DFT results

At the ωB97X-D3(BJ) level, gaseous TiH3(SH)⁻ (doublet, anion of: trihydrido(sulfanyl)titanium) shows a distance from central Ti to ligand H of 1.791 angstrom, an internuclear separation R(Ti–S) of 2.390 angstrom, a minimum H-Ti-H angle of 105 °, a ∠(H–Ti–H)_max of 114 °, a smallest angle subtended at titanium by its hydrogen and sulfur neighbours of 108 ° and a max. bond angle H-Ti-S of 115 °.
At the ωB97X-D3(BJ) level, gaseous TiH3Cl⁻ (doublet, anion of: chlorotrihydridotitanium) shows a distance from central Ti to ligand H of 1.781 angstrom, an internuclear separation R(Ti–Cl) of 2.327 angstrom, a smallest angle subtended at titanium by its chlorine and hydrogen neighbours of 105 °, a max. bond angle Cl-Ti-H of 117 °, a minimum H-Ti-H angle of 102 ° and a ∠(H–Ti–H)_max of 111 °.
At the ωB97X-D3(BJ) level, Ti(CH3)Cl3 + Si2H6 → TiHCl3 + CH3SiH2SiH3 (gas-phase ligand exchange) shows a newly formed Ti–H bond distance in product 1 of 1.65 angstrom, a Mayer bond order of the first product's new titanium–hydrogen bond of 0.97, a Hirshfeld charge of Ti in the first product of 0.44 e, a Si-C distance (new bond, second product) of 1.88 angstrom, a MBO(Si–C) for the new bond in the second product of 1.11 and a Si Hirshfeld charge (reaction site, product 2) of 0.23 e.
At the ωB97X-D3(BJ) level, TiCl4 + SiH(CH3)3 → TiHCl3 + SiCl(CH3)3 (gas-phase ligand exchange) shows a newly formed Ti–H bond distance in product 1 of 1.65 angstrom, a Mayer bond order of the first product's new titanium–hydrogen bond of 0.97, a Hirshfeld charge of Ti in the first product of 0.44 e, a Si-Cl distance (new bond, second product) of 2.08 angstrom, a MBO(Si–Cl) for the new bond in the second product of 1.09 and a Hirshfeld partial charge q(Si) in the second product of 0.39 e.
According to ωB97X-D3(BJ), TiI4 + BH3 → TiHI3 + BH2I (gas-phase ligand exchange) has a newly formed Ti–H bond distance in product 1 of 1.65 angstrom, a Mayer bond order of the first product's new titanium–hydrogen bond of 0.97, a Hirshfeld charge of Ti in the first product of 0.24 e, a B-I distance (new bond, second product) of 2.10 angstrom, a MBO(B–I) for the new bond in the second product of 1.36 and a Hirshfeld partial charge q(B) in the second product of 0.12 e.
According to ωB97X-D3(BJ), TiF4 + BH3 → TiHF3 + BH2F (gas-phase ligand exchange) has a newly formed Ti–H bond distance in product 1 of 1.67 angstrom, a Mayer bond order of the first product's new titanium–hydrogen bond of 0.97, a Hirshfeld charge of Ti in the first product of 0.75 e, a B-F distance (new bond, second product) of 1.32 angstrom, a MBO(B–F) for the new bond in the second product of 1.21 and a Hirshfeld partial charge q(B) in the second product of 0.26 e.
According to ωB97X-D3(BJ), TiI4 + SiH(CH3)3 → TiHI3 + SiI(CH3)3 (gas-phase ligand exchange) has a newly formed Ti–H bond distance in product 1 of 1.65 angstrom, a Mayer bond order of the first product's new titanium–hydrogen bond of 0.97, a Hirshfeld charge of Ti in the first product of 0.24 e, a Si-I distance (new bond, second product) of 2.45 angstrom, a MBO(Si–I) for the new bond in the second product of 1.06 and a Hirshfeld partial charge q(Si) in the second product of 0.35 e.
According to ωB97X-D3(BJ), gaseous TiH2Cl (name: chlorodihydridotitanium) has a distance from central Ti to ligand H of 1.724 angstrom, an internuclear separation R(Ti–Cl) of 2.205 angstrom, a Cl-Ti-H bond angle of 120 ° and an angle between two Ti–H bonds of 119 °.